the gas-phase reaction SiF3(OH) → SiF2(OH) + F
functional: PBE0-D3(BJ)
d(Si-F) to the leaving ligand in the reactant: 1.572 Å
summed Wiberg-Mayer bond order to the departing ligand: 0.68
k_rel (relaxed force constant) of the bond undergoing dissociation: 592 N/m
QTAIM charge of the leaving ligand in the reactant: -0.85 e
vertical bond dissociation energy, electronic energy only: 666 kJ mol⁻¹

gas-phase reaction SiF3(OtBu) → SiF2(OtBu) + F
functional: PBE0-D3(BJ)
d(Si-F) to the leaving ligand in the reactant: 1.577 Å
summed Wiberg-Mayer bond order to the departing ligand: 0.67
k_rel (relaxed force constant) of the bond undergoing dissociation: 572 N/m
QTAIM charge of the leaving ligand in the reactant: -0.85 e
vertical bond dissociation energy, electronic energy only: 669 kJ mol⁻¹